Computed values

| Compound | Space group | Theory | Remark | Result |
|---|---|---|---|---|
| BiY2FeO6 | R3 | GGA-PBEsol | not the ground state | heat of formation -2.3 eV atom⁻¹ |
| LiYbSe2 | R-3m, rhombohedral | HSE06 | - | bulk modulus B0 46 GPa |